Compound; Case; Method; Remark; Result
(0001) face of bare ruthenium; ordered monolayer of the phosphonic acid C7H9O3P (R-PO(OH)2 → RPO3H* + ½ H2, R = benzyl), 3.97 molecules per square nanometre, with 2 in the computational cell; r2SCAN+rVV10 on rev-vdW-DF2 geometries; "this kind of calculation missed its lab check; such changes were mostly too negative"; work-function modification Δϕ due to the coating -2.32 eV
(0001) face of bare titanium; ordered monolayer of the amine C6H7N (R-NH2 → RNH2*, R = phenyl), 4.49 molecules per square nanometre, with 2 in the computational cell; optB88-vdW on rev-vdW-DF2 geometries; "this kind of calculation missed its lab check; r2SCAN+rVV10's magnetism here may be an artefact; such changes were mostly too negative; noisy by about 0.05 eV; not every molecule is bonded to the surface; a ring has leant over, and binds through its carbons; without spin, though the layer may be magnetic"; work-function modification Δϕ due to the coating -1.78 eV
(111) face of bare silver; ordered monolayer of the phosphonic acid C10H6F17O3P (R-PO(OH)2 → RPO3* + H2, R = 1H,1H,2H,2H-perfluorodecyl), 2.32 molecules per square nanometre, with 1 in the computational cell; r2SCAN+rVV10 on rev-vdW-DF2 geometries; "this kind of calculation missed its lab check; such changes were mostly too negative"; work-function modification Δϕ due to the coating 1.91 eV
hexagonal 4H-SiC(0001) with one OH per top-layer Si; ordered monolayer of the aminosilane C14H16F17NSi (O-H* + R-SiMe2(NMe2) → O-SiMe2R* + HNMe2, R = 1H,1H,2H,2H-perfluorodecyl), 2.44 molecules per square nanometre, with 1 in the computational cell; optB88-vdW on rev-vdW-DF2 geometries; "this kind of calculation missed its lab check; on the hexagonally stacked one of this polytype's two terraces; such changes were mostly too negative; the uncoated slab has two close forms, which differ in work function"; work function change upon coating (vacuum level shift, no band bending) 0.47 eV
unpassivated (010) face of β-Ga₂O₃; ordered monolayer of the sulfonic acid C10H5F17O3S (R-SO3H → RSO3* + H*, R = 1H,1H,2H,2H-perfluorodecyl, H* on a surface anion), 2.91 molecules per square nanometre, with 2 in the computational cell; rev-vdW-DF2; "this kind of calculation missed its lab check; such changes were mostly too negative"; work function change upon coating (vacuum level shift, no band bending) 0.68 eV
pristine (100) face of MgO; ordered monolayer of the phosphonic acid C10H6F17O3P (R-PO(OH)2 → RPO3H* + H*, R = 1H,1H,2H,2H-perfluorodecyl, H* on a surface anion), 3.79 molecules per square nanometre, with 2 in the computational cell; rev-vdW-DF2; "this kind of calculation missed its lab check; such changes were mostly too negative; protons moved, so the layer isn't quite the equation's product; the molecules pull a cation off the surface, and may etch it"; work function change upon coating (vacuum level shift, no band bending) 1.59 eV
(110) face of bare tantalum; ordered monolayer of the carboxylic acid C3H6O2 (R-COOH → RCOO* + ½ H2, R = ethyl), 4.35 molecules per square nanometre, with 1 in the computational cell; optB88-vdW on rev-vdW-DF2 geometries; "this kind of calculation missed its lab check; such changes were mostly too negative; noisy by about 0.05 eV; a carboxylate has bent over, and binds through its carbon too"; work-function modification Δϕ due to the coating -1.55 eV
bare Au(111); ordered monolayer of the carboxylic acid C12H24O3 (R-COOH → RCOO* + ½ H2, R = 11-hydroxyundecyl), 4.58 molecules per nm², 1 per cell; BEEF-vdW on rev-vdW-DF2 geometries; "this kind of calculation missed its lab check; such changes were mostly too negative; without the herringbone reconstruction"; work-function modification Δϕ due to the coating -0.25 eV
(110) face of bare tungsten; ordered monolayer of the carboxylic acid C13H10O2 (R-COOH → RCOO* + ½ H2, R = biphenyl-4-yl), 3.54 molecules per square nanometre, with 1 in the computational cell; optB88-vdW on rev-vdW-DF2 geometries; "this kind of calculation missed its lab check; such changes were mostly too negative; noisy by about 0.05 eV; a carboxylate has bent over, and binds through its carbon too"; work-function modification Δϕ due to the coating -0.87 eV
(111) face of bare aluminum; ordered monolayer of the alkyne C12H5F17 (R-C≡CH → RCC* + ½ H2, R = 1H,1H,2H,2H-perfluorodecyl), 3.63 molecules per square nanometre, with 1 in the computational cell; BEEF-vdW on rev-vdW-DF2 geometries; "this kind of calculation missed its lab check; such changes were mostly too negative; a thicker slab binds a little more weakly"; work-function modification Δϕ due to the coating 0.59 eV
bare (101) surface of anatase TiO₂; ordered monolayer of the phosphonic acid C12H24F3O3P (R-PO(OH)2 → RPO3H* + H*, R = 12,12,12-trifluorododecyl, H* on a surface anion), 2.58 molecules per square nanometre, with 1 in the computational cell; rev-vdW-DF2; "this kind of calculation missed its lab check; such changes were mostly too negative"; work function change upon coating (vacuum level shift, no band bending) -1.13 eV
hydroxylated rutile SnO2(110), with 4.7 terminal OH and 4.7 bridging OH per nm²; ordered monolayer of the silanetriol C10H7F17O3Si (O-H* + R-Si(OH)3 → O-Si(OH)2R* + H2O, R = 1H,1H,2H,2H-perfluorodecyl), 2.33 molecules per square nanometre, with 1 in the computational cell; BEEF-vdW on rev-vdW-DF2 geometries; "this kind of calculation missed its lab check; sensitive to the slab's thickness; such changes were mostly too negative; the silanes aren't cross-linked"; work function change upon coating (vacuum level shift, no band bending) 1.36 eV
uncovered (101̄0) surface of hexagonal wurtzite-type ZnO; ordered monolayer of the thiol C6H6S (R-SH → RS* + H*, R = phenyl, H* on a surface anion), 3.98 molecules per square nanometre, with 2 in the computational cell; rev-vdW-DF2; "this kind of calculation missed its lab check; such changes were mostly too negative"; work function change upon coating (vacuum level shift, no band bending) -0.87 eV
bare RuO2(110); ordered monolayer of the phosphonic acid C18H39O3P (R-PO(OH)2 → RPO3H* + H*, R = octadecyl, H* on a surface anion), 2.55 molecules per nm², 1 per cell; optB88-vdW on rev-vdW-DF2 geometries; "this kind of calculation missed its lab check; r2SCAN+rVV10's magnetism here may be an artefact; such changes were mostly too negative; noisy by about 0.05 eV; without spin, though the layer may be magnetic"; work-function modification Δϕ due to the coating -0.71 eV
pristine (100) face of ZrN; ordered monolayer of the amine C18H39N (R-NH2 → RNH2*, R = octadecyl), 3.18 molecules per square nanometre, with 1 in the computational cell; optB88-vdW on rev-vdW-DF2 geometries; "this kind of calculation missed its lab check; such changes were mostly too negative; noisy by about 0.05 eV; its size may be too small, as electrons can leak through the layer"; work-function modification Δϕ due to the coating -1.06 eV
(111) face of bare rhodium; ordered monolayer of the phosphonic acid C18H39O3P (R-PO(OH)2 → RPO3* + H2, R = octadecyl), 3.22 molecules per square nanometre, with 1 in the computational cell; BEEF-vdW on rev-vdW-DF2 geometries; "this kind of calculation missed its lab check; such changes were mostly too negative"; work-function modification Δϕ due to the coating -0.60 eV
bare tetragonal SrTiO3(001), SrO-ended; ordered monolayer of the thiol C4H10S (R-SH → RS* + H*, R = butyl, H* on a surface anion), 4.95 molecules per nm², 3 per cell; r2SCAN+rVV10 on rev-vdW-DF2 geometries; "this kind of calculation missed its lab check; such changes were mostly too negative; protons moved, so the layer isn't quite the equation's product"; work function change upon coating (vacuum level shift, no band bending) 2.07 eV
pristine (100) face of TiN; ordered monolayer of the phosphonic acid C6H2F5O3P (R-PO(OH)2 → RPO3H* + ½ H2, R = pentafluorophenyl), 2.8 molecules per square nanometre, with 1 in the computational cell; r2SCAN+rVV10 on rev-vdW-DF2 geometries; "this kind of calculation missed its lab check; such changes were mostly too negative"; work-function modification Δϕ due to the coating 1.04 eV
pristine (101̄0) face of AlN; ordered monolayer of the thiol C11H24OS (R-SH → RS* + H*, R = 11-hydroxyundecyl, H* on a surface anion), 4.32 molecules per square nanometre, with 2 in the computational cell; r2SCAN+rVV10 on rev-vdW-DF2 geometries; "this kind of calculation missed its lab check; such changes were mostly too negative"; work function change upon coating (vacuum level shift, no band bending) -0.33 eV
uncoated rutile-phase GeO₂(110); ordered monolayer of the alcohol C4H10O (R-OH → RO* + H*, R = butyl, H* on a surface anion), 3.74 molecules per square nanometre, with 2 in the computational cell; BEEF-vdW on rev-vdW-DF2 geometries; "this kind of calculation missed its lab check; sensitive to the slab's thickness; such changes were mostly too negative; protons moved, so the layer isn't quite the equation's product"; work function change upon coating (vacuum level shift, no band bending) -2.25 eV
(111) face of bare iridium; ordered monolayer of the carboxylic acid C13H26O2 (R-COOH → RCOO* + ½ H2, R = dodecyl), 3.93 molecules per square nanometre, with 1 in the computational cell; rev-vdW-DF2; "this kind of calculation missed its lab check; such changes were mostly too negative"; work-function modification Δϕ due to the coating -1.98 eV
(111) face of bare platinum; ordered monolayer of the phosphonic acid C11H23O3P (R-PO(OH)2 → RPO3H* + ½ H2, R = undec-10-enyl), 4.28 molecules per square nanometre, with 2 in the computational cell; BEEF-vdW on rev-vdW-DF2 geometries; "this kind of calculation missed its lab check; such changes were mostly too negative"; work-function modification Δϕ due to the coating -1.70 eV
(110) face of bare molybdenum; ordered monolayer of the carboxylic acid C8H8O2 (R-COOH → RCOO* + ½ H2, R = benzyl), 3.58 molecules per square nanometre, with 1 in the computational cell; r2SCAN+rVV10 on rev-vdW-DF2 geometries; "this kind of calculation missed its lab check; such changes were mostly too negative; a carboxylate has bent over, and binds through its carbon too"; work-function modification Δϕ due to the coating -0.80 eV
(111) face of bare palladium; ordered monolayer of the thiol C6H6S (R-SH → RS* + ½ H2, R = phenyl), 4.36 molecules per square nanometre, with 2 in the computational cell; r2SCAN+rVV10 on rev-vdW-DF2 geometries; "this kind of calculation missed its lab check; r2SCAN+rVV10's magnetism here may be an artefact; such changes were mostly too negative"; work-function modification Δϕ due to the coating -1.79 eV
pristine (110) face of NiAl; ordered monolayer of the thiol C4H10S (R-SH → RS* + ½ H2, R = butyl), 3.46 molecules per square nanometre, with 2 in the computational cell; r2SCAN+rVV10 on rev-vdW-DF2 geometries; "this kind of calculation missed its lab check; such changes were mostly too negative"; work-function modification Δϕ due to the coating -1.57 eV
(100) face of bare copper; ordered monolayer of the phosphonic acid C6H2F5O3P (R-PO(OH)2 → RPO3H* + ½ H2, R = pentafluorophenyl), 3.94 molecules per square nanometre, with 2 in the computational cell; optB88-vdW on rev-vdW-DF2 geometries; "this kind of calculation missed its lab check; such changes were mostly too negative; noisy by about 0.05 eV"; work-function modification Δϕ due to the coating -0.03 eV
(111) face of bare nickel; ordered monolayer of the phosphonic acid C8H19O3P (R-PO(OH)2 → RPO3H* + ½ H2, R = octyl), 3.21 molecules per square nanometre, with 1 in the computational cell; rev-vdW-DF2; "this kind of calculation missed its lab check; such changes were mostly too negative"; work-function modification Δϕ due to the coating -1.29 eV
pristine (101̄0) face of GaN; ordered monolayer of the amine C18H39N (R-NH2 → RNH2*, R = octadecyl), 2.43 molecules per square nanometre, with 2 in the computational cell; r2SCAN+rVV10 on rev-vdW-DF2 geometries; "this kind of calculation missed its lab check; such changes were mostly too negative; protons moved, so the layer isn't quite the equation's product"; work function change upon coating (vacuum level shift, no band bending) -0.49 eV
hydroxylated α-Al₂O₃(0001) slab with 15.3 bridging OH per nm² of surface; ordered monolayer of the aminosilane C10H16F9NSi (O-H* + R-SiMe2(NMe2) → O-SiMe2R* + HNMe2, R = 1H,1H,2H,2H-perfluorohexyl), 3.41 molecules per square nanometre, with 2 in the computational cell; BEEF-vdW on rev-vdW-DF2 geometries; "this kind of calculation missed its lab check; such changes were mostly too negative"; work function change upon coating (vacuum level shift, no band bending) 2.42 eV
(0001) face of bare cobalt; ordered monolayer of the phosphonic acid C7H9O3P (R-PO(OH)2 → RPO3H* + ½ H2, R = benzyl), 4.76 molecules per square nanometre, with 2 in the computational cell; optB88-vdW on rev-vdW-DF2 geometries; "this kind of calculation missed its lab check; such changes were mostly too negative; noisy by about 0.05 eV"; work-function modification Δϕ due to the coating -1.47 eV
pristine (110) face of RuAl; ordered monolayer of the alcohol C8H18O (R-OH → RO* + ½ H2, R = octyl), 3.19 molecules per square nanometre, with 2 in the computational cell; rev-vdW-DF2; "this kind of calculation missed its lab check; r2SCAN+rVV10's magnetism here may be an artefact; such changes were mostly too negative"; work-function modification Δϕ due to the coating -1.53 eV